Formula & Symmetry & Theory & Atomic volume [A^3/atom] \\
\hline
NbTe4I & C2/m & r2SCAN+D4 & 38.1 \\
Li2RuSi & P4/nmm & r2SCAN meta-GGA & 13.1 \\